At the r²SCAN level, IrAu3 (space group I4/mmm, #139) (in the unit cell of IrPt3) shows a resistivity times mean free path, ρλ (in the basal plane) of 8.557 10⁻¹⁶ Ω m² and a resistivity times mean free path, ρλ (along c) of 12.54 10⁻¹⁶ Ω m².
According to r²SCAN, WCu2In (space group P4/mmm) (on the lattice of WIr2In) has a resistivity times mean free path, ρλ (in the basal plane) of 12.82 10⁻¹⁶ Ω m² and a resistivity times mean free path, ρλ (along c) of 12.82 10⁻¹⁶ Ω m².
At the r²SCAN level, NiCu2 (space group P-3m1) shows a resistivity times mean free path, ρλ (in the basal plane) of 6.356 10⁻¹⁶ Ω m² and a resistivity times mean free path, ρλ (along c) of 9.653 10⁻¹⁶ Ω m².
At the GGA-PBEsol level, PdPtNi2Ge2 (space group P4mm, #99) shows a resistivity times mean free path, ρλ (in the basal plane) of 24.12 10⁻¹⁶ Ω m², a resistivity times mean free path, ρλ (along c) of 35.65 10⁻¹⁶ Ω m², a Poisson's ratio (Hill average) of 0.381, a longitudinal speed of sound in a polycrystal of 4.775 km/s, a transverse speed of sound in a polycrystal of 2.091 km/s and an elastic Debye temperature of 296.4 K.
According to GGA-PBEsol, LaAu2ZnGe (space group I-4m2) has a resistivity times mean free path, ρλ (in the basal plane) of 12.33 10⁻¹⁶ Ω m², a resistivity times mean free path, ρλ (along c) of 24.03 10⁻¹⁶ Ω m², a Poisson's ratio (Hill average) of 0.385, a longitudinal speed of sound in a polycrystal of 3.577 km/s, a transverse speed of sound in a polycrystal of 1.547 km/s and an elastic Debye temperature of 190.2 K.
At the GGA-PBEsol level, ScLaRu2Sn2 (space group P4mm, #99) shows a resistivity times mean free path, ρλ (in the basal plane) of 18.46 10⁻¹⁶ Ω m², a resistivity times mean free path, ρλ (along c) of 34.86 10⁻¹⁶ Ω m² and a Poisson's ratio (Hill average) of 0.354.
According to r²SCAN, Zr2Mg (space group I4/mmm, #139) has a resistivity times mean free path, ρλ (in the basal plane) of 14.49 10⁻¹⁶ Ω m² and a resistivity times mean free path, ρλ (along c) of 28.85 10⁻¹⁶ Ω m².
At the GGA-PBEsol level, Hf4AlP (space group I422, #97) shows a resistivity times mean free path, ρλ (in the basal plane) of 30.66 10⁻¹⁶ Ω m², a resistivity times mean free path, ρλ (along c) of 16.66 10⁻¹⁶ Ω m², a Poisson's ratio (Hill average) of 0.232, a longitudinal speed of sound in a polycrystal of 4.732 km/s, a transverse speed of sound in a polycrystal of 2.796 km/s and an elastic Debye temperature of 349.7 K.
According to r²SCAN, Ti3Zn (space group I4/mmm, #139) has a resistivity times mean free path, ρλ (in the basal plane) of 14.99 10⁻¹⁶ Ω m² and a resistivity times mean free path, ρλ (along c) of 16.46 10⁻¹⁶ Ω m².
At the r²SCAN level, Pd2AuCu (space group P4/mmm, #123) shows a resistivity times mean free path, ρλ (in the basal plane) of 8.311 10⁻¹⁶ Ω m² and a resistivity times mean free path, ρλ (along c) of 12.83 10⁻¹⁶ Ω m².
At the GGA-PBEsol level, VRu (space group P4/nmm) shows a resistivity times mean free path, ρλ (in the basal plane) of 6.204 10⁻¹⁶ Ω m² and a resistivity times mean free path, ρλ (along c) of 11.21 10⁻¹⁶ Ω m².
At the GGA-PBEsol level, ordered Al0.5Ga0.5 (space group R-3m, #166) shows a resistivity times mean free path, ρλ (in the basal plane) of 5.185 10⁻¹⁶ Ω m².
According to r²SCAN, AuGa (space group P6_3/mmc, #194) (in the unit cell of AuSn) has a resistivity times mean free path, ρλ (in the basal plane) of 10.37 10⁻¹⁶ Ω m² and a resistivity times mean free path, ρλ (along c) of 10.85 10⁻¹⁶ Ω m².
At the GGA-PBEsol level, WTaMoRu (space group P4mm, #99) (in the unit cell of TiTaMoRu) shows a resistivity times mean free path, ρλ (in the basal plane) of 11.75 10⁻¹⁶ Ω m² and a resistivity times mean free path, ρλ (along c) of 14.12 10⁻¹⁶ Ω m².
At the GGA-PBEsol level, Ti2Ag2InGa (space group P-6m2, #187) shows a resistivity times mean free path, ρλ (in the basal plane) of 27.27 10⁻¹⁶ Ω m², a resistivity times mean free path, ρλ (along c) of 5.178 10⁻¹⁶ Ω m², a Poisson's ratio (Hill average) of 0.304, a longitudinal speed of sound in a polycrystal of 4.846 km/s, a transverse speed of sound in a polycrystal of 2.573 km/s and an elastic Debye temperature of 332.4 K.
According to GGA-PBEsol, HfZrCuZn (space group P4mm, #99) (in the unit cell of HfZrPdZn) has a resistivity times mean free path, ρλ (in the basal plane) of 10.48 10⁻¹⁶ Ω m² and a resistivity times mean free path, ρλ (along c) of 16.41 10⁻¹⁶ Ω m².
According to GGA-PBEsol, RhPd (space group P-6m2) has a resistivity times mean free path, ρλ (in the basal plane) of 5.389 10⁻¹⁶ Ω m² and a resistivity times mean free path, ρλ (along c) of 4.041 10⁻¹⁶ Ω m².
According to r²SCAN, tungsten mononitride (space group P6_3/mmc, #194) has a resistivity times mean free path, ρλ (in the basal plane) of 4.972 10⁻¹⁶ Ω m², a resistivity times mean free path, ρλ (along c) of 9.061 10⁻¹⁶ Ω m² and an energy relative to the Cm structure of 201.7 meV/atom.
At the GGA-PBEsol level, HfTiCN (space group R3m, #160) shows a resistivity times mean free path, ρλ (in the basal plane) of 9.618 10⁻¹⁶ Ω m² and a resistivity times mean free path, ρλ (along c) of 9.084 10⁻¹⁶ Ω m².
According to r²SCAN, Mo2GaC (space group R3m, #160) has a resistivity times mean free path, ρλ (in the basal plane) of 9.052 10⁻¹⁶ Ω m² and a resistivity times mean free path, ρλ (along c) of 21.24 10⁻¹⁶ Ω m².
According to GGA-PBEsol, TiRu2Al3 (space group P4/mmm, #123) has a resistivity times mean free path, ρλ (in the basal plane) of 8.465 10⁻¹⁶ Ω m², a resistivity times mean free path, ρλ (along c) of 18.71 10⁻¹⁶ Ω m², a Poisson's ratio (Hill average) of 0.274, a longitudinal speed of sound in a polycrystal of 6.633 km/s, a transverse speed of sound in a polycrystal of 3.704 km/s and an elastic Debye temperature of 507.7 K.
According to r²SCAN, PtLiZn (space group I4mm) (on the lattice of PtAuZn) has a resistivity times mean free path, ρλ (in the basal plane) of 11.11 10⁻¹⁶ Ω m² and a resistivity times mean free path, ρλ (along c) of 17.57 10⁻¹⁶ Ω m².
According to GGA-PBEsol, Zr3Ni2Ga (space group P4/mmm, #123) has a resistivity times mean free path, ρλ (in the basal plane) of 10.24 10⁻¹⁶ Ω m², a resistivity times mean free path, ρλ (along c) of 23.90 10⁻¹⁶ Ω m², a Poisson's ratio (Hill average) of 0.375, a longitudinal speed of sound in a polycrystal of 4.905 km/s, a transverse speed of sound in a polycrystal of 2.194 km/s and an elastic Debye temperature of 288.5 K.
At the DFT-LDA level, PtPd (space group P-6m2, #187) shows a resistivity times mean free path, ρλ (in the basal plane) of 3.855 10⁻¹⁶ Ω m² and a resistivity times mean free path, ρλ (along c) of 7.853 10⁻¹⁶ Ω m².
At the GGA-PBEsol level, MgMoRh2 (space group P4/mmm, #123) shows a resistivity times mean free path, ρλ (in the basal plane) of 7.634 10⁻¹⁶ Ω m², a resistivity times mean free path, ρλ (along c) of 6.825 10⁻¹⁶ Ω m², a Poisson's ratio (Hill average) of 0.266, a longitudinal speed of sound in a polycrystal of 5.770 km/s, a transverse speed of sound in a polycrystal of 3.257 km/s and an elastic Debye temperature of 442.2 K.
According to GGA-PBEsol, Ti2AlC (space group R3m) has a resistivity times mean free path, ρλ (in the basal plane) of 13.16 10⁻¹⁶ Ω m² and a resistivity times mean free path, ρλ (along c) of 84.33 10⁻¹⁶ Ω m².
According to GGA-PBEsol, Ru2SiP (space group P4/mmm, #123) has a resistivity times mean free path, ρλ (in the basal plane) of 8.529 10⁻¹⁶ Ω m², a resistivity times mean free path, ρλ (along c) of 11.12 10⁻¹⁶ Ω m², a Poisson's ratio (Hill average) of 0.289, a longitudinal speed of sound in a polycrystal of 7.165 km/s, a transverse speed of sound in a polycrystal of 3.901 km/s and an elastic Debye temperature of 559.6 K.
According to r2SCAN+SOC, elemental tantalum (space group Im-3m, #229) (+1.2% [111] uniaxial strain) has a resistivity times mean free path, ρλ (in the basal plane) of 4.403 10⁻¹⁶ Ω m², a resistivity times mean free path, ρλ (along c) of 4.367 10⁻¹⁶ Ω m², an energy relative to the unstrained cell of 1.605 meV/atom and a uniaxial stress, positive in tension of 2.420 GPa.
At the GGA-PBEsol level, LaNiSi2 (space group R-3m, #166) (in the unit cell of SrNiSi2) shows a resistivity times mean free path, ρλ (in the basal plane) of 13.60 10⁻¹⁶ Ω m² and a resistivity times mean free path, ρλ (along c) of 18.41 10⁻¹⁶ Ω m².
According to r²SCAN, Zr2AuCd (space group P4mm, #99) has a resistivity times mean free path, ρλ (in the basal plane) of 18.02 10⁻¹⁶ Ω m² and a resistivity times mean free path, ρλ (along c) of 65.38 10⁻¹⁶ Ω m².
At the GGA-PBEsol level, Hf3Zn2In (space group P4/mmm, #123) shows a resistivity times mean free path, ρλ (in the basal plane) of 9.551 10⁻¹⁶ Ω m², a resistivity times mean free path, ρλ (along c) of 23.65 10⁻¹⁶ Ω m², a Poisson's ratio (Hill average) of 0.304, a longitudinal speed of sound in a polycrystal of 3.965 km/s, a transverse speed of sound in a polycrystal of 2.104 km/s and an elastic Debye temperature of 264.9 K.
At the GGA-PBEsol level, Ta2MoWC2 (space group P3m1, #156) shows a resistivity times mean free path, ρλ (in the basal plane) of 11.07 10⁻¹⁶ Ω m², a resistivity times mean free path, ρλ (along c) of 11.21 10⁻¹⁶ Ω m², a Poisson's ratio (Hill average) of 0.260, a longitudinal speed of sound in a polycrystal of 5.957 km/s, a transverse speed of sound in a polycrystal of 3.391 km/s and an elastic Debye temperature of 478.1 K.